{"compound": "Si(110) covered by a monolayer of hydrogen (one atom bound to each uppermost Si)", "system": "reaction Ru(tmm)(CO)3 → Ru(tmm)(CO)2* + CO (Ru(tmm)(CO)3 = tricarbonyl(trimethylenemethane)ruthenium), 10 Pa gas pressure, 1.25 nm² cell", "method": "transition-state theory on r²SCAN+rVV10", "remark": "this method missed its lab check on sticking probabilities", "log10 of the net rate per site in s⁻¹, ignoring competing reactions (150 °C)": -17.6, "log10 of the net rate per site in s⁻¹, ignoring competing reactions (250 °C)": -14.2, "log10 of the net rate per site in s⁻¹, ignoring competing reactions (350 °C)": -11.9, "log10 of the net rate per site in s⁻¹, ignoring competing reactions (450 °C)": -10.1}
{"compound": "Si0.5Ge0.5(100)-(2×1), with one H on each dimer atom", "system": "reaction Ge-H* + Si3H8 → Ge-SiH2(SiH3)* + SiH4, 1.22 nm² cell", "method": "HSE06-D3(BJ)//r²SCAN+rVV10", "remark": "r2SCAN+rVV10 missed its lab check on barriers; one random arrangement of the alloy", "activation barrier (from the adsorbed state) [eV]": 2.00, "transition-state energy (relative to the separated reactants) [eV]": 1.31}
{"compound": "bare W(110) surface", "system": "reaction [C4H9S]* + WF6 → F* + [C4H9S]WF5* at a full inhibitor layer of butanethiol (bound by BuSH → C4H9S* + ½ H2; 6.1 per nm²), less one molecule per cell,, surface cell area 1.48 nm²", "method": "r²SCAN+rVV10", "remark": "not checked against measurements; the reference layer relaxed to a lower form", "reaction energy (from the separated reactants to the adsorbed products) [eV]": -1.93, "reaction energy (from the separated reactants to the separated products) [eV]": 2.54}
{"compound": "clean TiN(100)", "system": "reaction [C6H6N]* + InMe3 → Me* + [C6H6N]InMe2 (InMe3 = trimethylindium) at a full inhibitor layer of aniline (bound by aniline → C6H6N* + ½ H2; 4.5 per nm²), 10 Pa gas pressure, 1.78 nm² cell", "method": "transition-state theory on rev-vdW-DF2//r²SCAN+rVV10", "remark": "not checked against measurements; no saddle was found; the products lie above the transition state; with estimated vibrations", "log10 of the reaction probability per collision (250 °C)": -16.3}